Simulation summary

r2SCAN+rVV10 predicts that SrF<sub>2</sub>(110) (Fm-3m)/HfZrO<sub>4</sub>(101) (P-1) [baddeleyite (-101)] has an ideal work of separation (W<sub>sep</sub>) of 1.15 J m⁻², a shortest interfacial contact distance of 2.10 Å and an interface dipole barrier of -2.15 eV. r2SCAN+rVV10 predicts that KF(100) (Fm-3m)/Si<sub>3</sub>N<sub>4</sub>(10-10) (P6<sub>3</sub>/m) has an ideal work of separation (W<sub>sep</sub>) of 1.50 J m⁻², a shortest interfacial contact distance of 1.69 Å and an interface dipole barrier of -3.55 eV. r2SCAN+rVV10 gives Cu<sub>3</sub>Al(100) (Pmmn)/TiSi(110) (Pnma) an ideal work of separation (W<sub>sep</sub>) of 2.52 J m⁻², a shortest interfacial contact distance of 2.27 Å and a work function difference (Cu<sub>3</sub>Al minus TiSi) of 0.559 eV. r2SCAN+rVV10 gives Ag(100) (Fm-3m)/InSe(0001) (P6<sub>3</sub>/mmc) (remark: this method failed a lab check: work of separation) an ideal work of separation (W<sub>sep</sub>) of 0.592 J m⁻².